DFT results

When the (10-14) surface of K4HgAs2 [R-3m] (ending in K over As) is calculated with r2SCAN+rVV10, the outward shift δz of outer K atoms with respect to mid-slab is 0.08 Å.

We ran DFT-r2SCAN on a (111)-oriented VMnNiPt surface [Pmmm] (top layer VMnNiPt, then VMnNiPt) and found that its outward shift δz of outer Mn atoms with respect to mid-slab is 0.05 Å, its outward shift δz of outer Ni atoms with respect to mid-slab is -0.09 Å, its outward shift δz of outer Pt atoms with respect to mid-slab is -0.02 Å and its outward shift δz of outer V atoms with respect to mid-slab is -0.02 Å.

We ran DFT-r2SCAN on the (001) surface of Zr(SO4)2 [Pnma] (ending in half a plane of O over O, SO2, O, Zr, S, O, 2 O, 2 O, O, S, Zr, O, SO2, O and 2 O) and found that its outward shift δz of outer O atoms with respect to mid-slab is 0.14 Å.

When a (331)-oriented Cs2GeCl6 surface [Fm-3m] (top layer 2 Cl, then CsCl) is calculated with r2SCAN+rVV10, the outward shift δz of outer Cl atoms with respect to mid-slab is -0.03 Å.

When a (10-1)-oriented La6As5Se surface [C2/m] (top layer La6As5Se, then La6As5Se) is calculated with r2SCAN+rVV10, the outward shift δz of outer La atoms with respect to mid-slab is -0.10 Å, the outward shift δz of outer As atoms with respect to mid-slab is 0.00 Å and the outward shift δz of outer Se atoms with respect to mid-slab is 0.04 Å.

We ran DFT-r2SCAN on a (101)-oriented SrAu4Cd2 surface [I4/mmm] (top layer a half-occupied layer of Sr, then Cd) and found that its outward shift δz of outer Sr atoms with respect to mid-slab is -0.35 Å.

When a (001)-oriented LaMg4Pd surface [Pmma] (top layer La, then 2 Mg) is calculated with DFT-r2SCAN, the outward shift δz of outer La atoms with respect to mid-slab is -0.11 Å.

When a (10-13)-oriented CdI2-type VI2 surface (top layer I, then I, V and I) is calculated with r2SCAN+U+rVV10, the outward shift δz of outer I atoms with respect to mid-slab is -0.25 Å.